DFT results

| formula | space group | case | functional | remark | overall reaction energy per atom removed [eV] |
|---|---|---|---|---|---|
| bulk crystalline MgF<sub>2</sub> | P42/mnm | etch reaction MgF2(s) + H(Me2amd)(g) → MgF(Me2amd)(g) + HF(g) (Me2amd = N,N'-dimethylacetamidinate) | RPBE//r2SCAN+rVV10 | only r2SCAN+rVV10 has a lab check's verdict | 3.09 |
| LaCl3(10-10) | - | reaction La* + 3 Cl* + 3 CH3SH(g) → La vacancy + La(SCH3)3(g) + 3 HCl(g) at a top La atom (originally bonded to 8 Cl), 1.96 nm² cell | HSE06-D3(BJ)//r2SCAN+rVV10 | r2SCAN+rVV10 missed its lab check on which materials etch | 7.58 |